Simulation summary

Dy3 Fe2 Si3 (001) (space group Cmcm), top layer DySi, then Dy and, on the other side, top layer Dy, then Fe; r²SCAN; mean surface excess energy per unit area: 1.36 J/m^2; mean direction-averaged surface stress (tensile positive): 1.0 N/m
Cu1 Nb1 O3 (space group P2₁/c); r²SCAN; nearest-neighbour Nb–O distance: 1.89 Å; nearest-neighbour Cu–O distance: 1.94 Å